DFT results

r2SCAN ΔSCF predicts that Sb on Si's site next to Te on Si's site in diamond cubic Si (space group Fd-3m) (charge +1, atom: Sb with 3 Si at 2.55 Å and 1 Te at 3.27 Å, part of the defect) (remark: such values missed their lab check, which had only other elements; one k-point can split like atoms by about 0.3 eV) has a Sb 3d XPS chemical shift vs. Sb on the Si site (q = +1) of -0.90 eV, a Sb 3d initial-state CLS vs. Sb_Si (q = +1) of -0.88 eV and a final-state screening term in ΔEB(Sb 3d) relative to Sb_Si(q = +1) of -0.02 eV.